Ag1 Al1 Cu1 Pt1 (space group Pmmm), +1% (001) biaxial strain | PBEsol | distance from Ag to its farthest first-shell neighbor: 2.811 Å